* monoclinic BiPd4As (C2/c): r²SCAN worst-axis ρ0λ 24.6 ×10⁻¹⁶ Ω m²